Formula & System & Method & Remark & net growth per cycle of cobalt at a deposition temperature of 300 °C [atoms/nm²] & net growth per cycle of silicon at a deposition temperature of 300 °C [atoms/nm²] & net growth per cycle of cobalt at a deposition temperature of 400 °C [atoms/nm²] & net growth per cycle of silicon at a deposition temperature of 400 °C [atoms/nm²] \\
\hline
Co(Me-AMD)2/SiH₂I₂ thermal ALD process for CoSi₂ on Si-terminated CoSi₂(111) & doses: 10 Pa for 2 s then 100 Pa for 10 s, with 5 s purges, Me-amd: N,N'-dimethylacetamidinate & a mean-field microkinetic model on rev-vdW-DF2 (worse than guessing on published processes) & this model missed its lab check; growth from the precursor alone may be false; the precursor already loosens a ligand as it lands; the model has no sink for the precursor's carbon, so any that stays limits growth; unlimited, CVD-like growth from an endless supply of gas, off the film's composition, with solid C favoured & 2.5 & 0.25 & 83 & 1.4 \\